| crystal | space group | theory | remark | net magnetic moment μ [μB/atom] | experimental value |
|---|---|---|---|---|---|
| triclinic BaLa₃Ru₇IrB₈ | P-1, #2 | DFT-r2SCAN | - | 0.00 | - |
| TmLuO2(O2) | P21/m | DFT-r2SCAN | 4f moments left out | 0.00 | - |
| HgIn4Te3 | P2/c | r2SCAN+rVV10 | - | 0.00 | - |
| orthorhombic MgSc₂ZrO₆ | Ibca, #73 | DFT-r2SCAN | - | 0.00 | - |
| YAlO3 | Pnma | DFT-HSE06 | - | 0.00 | - |
| Ag6CrCl8 | I4/mmm | DFT-r2SCAN | the magnetic order is undecided | 0.27 | - |
| Lu8Si4O19(O2) | P1 | DFT-r2SCAN | - | 0.00 | - |
| tetragonal La₂Mg₁₂O₁₅ | P-4m2, #115 | r2SCAN+U | - | 0.00 | - |
| cubic CaZr₂₀Nb₆N₂₇ | Fm-3m, #225 | DFT-PBEsol | - | 0.00 | - |
| triclinic TlMg₇RhSn₁₅O₄₀ | P1, #1 | DFT-HSE06 | - | 0.00 | - |
| monoclinic ordered Hf₀.₅Zr₀.₅I₄ | P2, #3 | DFT-r2SCAN | - | 0.00 | - |
| hexagonal Zn₂Ti₃O₈ | P6₃mc, #186 | DFT-HSE06 | - | 0.00 | - |
| monoclinic Zn₇Ge(SH)₁₆ | C2, #5 | DFT-r2SCAN | - | 0.00 | - |
| orthorhombic CsHf₂B₆ | Pbcm, #57 | DFT-r2SCAN | - | 0.00 | - |
| bilayer ruthenate Ca₃Ru₂O₇ | - | r2SCAN+rVV10 | the magnetic order is undecided | 0.33 | - |
| cubic ordered Sr₀.₇₅Ca₀.₂₅O | Pm-3m, #221 | DFT-r2SCAN | - | 0.00 | - |
| spinel magnesium manganese(III) oxide | I4₁/amd, #141 | DFT-r2SCAN | - | 0.00 | MgMn2O4 (phase not stated): saturation moment per atom 0.029 μB (4.2 K, approximate) |
| tetragonal Cu₈Sn | I4/mmm, #139 | DFT-r2SCAN | - | 0.00 | - |
| triclinic bismuth trioxide | P-1, #2 | r2SCAN+D4 | - | 0.00 | - |
| monoclinic CeTh₃O₈ | C2/m, #12 | DFT-r2SCAN | - | 0.00 | - |
| tetragonal Pt₅Cd₃ | P4/mmm, #123 | DFT-r2SCAN | - | 0.00 | - |
| Rh2PtSnBi2 | P63/mmc | r2SCAN+rVV10 | - | 0.00 | - |
| rhombohedral InPaO₃ | R3m, #160 | r2SCAN+rVV10 | - | 0.00 | - |
| rhombohedral Sc₂Ti₂N₃ | R-3m, #166 | DFT (LDA) | - | 0.00 | - |
| rhombohedral Ta₃BeB₅ | R32, #155 | DFT-r2SCAN | - | 0.00 | - |
| monoclinic Cu₂CdSiTe₂S₂ | C2, #5 | r2SCANh | - | 0.00 | - |
| monoclinic ThHfO₄ | P2/c, #13 | DFT-r2SCAN | - | 0.00 | - |
| rhombohedral KV₄S₈ | R3m, #160 | DFT-r2SCAN | the magnetic order is undecided | 0.38 | - |
| Sc2Zr3In10Pb5 | F222 | DFT-r2SCAN | - | 0.00 | - |
| tetragonal Ag₄Si₅O₁₂ | I-4, #82 | DFT-r2SCAN | - | 0.00 | - |
| tetragonal NaRuSi | P4/nmm, #129 | DFT-r2SCAN | - | 0.00 | - |
| AsP2 | Cmc21 | DFT-r2SCAN | - | 0.00 | - |